Calculated properties

At the ωB97M-V//ωB97X-D3(BJ) level, the post-reaction complex of the gas-phase protolysis Zr(N(CH3)2)4 + HI → Zr(N(CH3)2)3I + HN(CH3)2 (S = 0) (remark: not checked against measurements) shows an enthalpy at 298 K relative to the separated reactants of -179.3 kJ/mol.
According to ωB97M-V//ωB97X-D3(BJ), the product complex of the gas-phase abstraction Ti(N(CH3)2)3Cp + OH → Ti(CH3NCH2)(N(CH3)2)2Cp + H2O (multiplicity: doublet) (remark: not checked against measurements) has an enthalpy at 298 K relative to the separated reactants of -207.4 kJ/mol.
At the ωB97M-V//ωB97X-D3(BJ) level, the product complex for the gas-phase silylation reaction ZrF4 + Si2Cl6 → Zr(SiCl3)F3 + SiCl3F (S = 0) (remark: not checked against measurements) shows an enthalpy at 298 K relative to the separated reactants of 29.6 kJ/mol.
At the r²SCAN-D4//ωB97X-D3(BJ) level, the pre-reaction complex for the gas-phase abstraction reaction Ta(CH3)3Cl2 + CF3 → Ta(CH2)(CH3)2Cl2 + CHF3 (multiplicity: doublet) (remark: not checked against measurements) shows an enthalpy at 298 K relative to the separated reactants of -7.1 kJ/mol.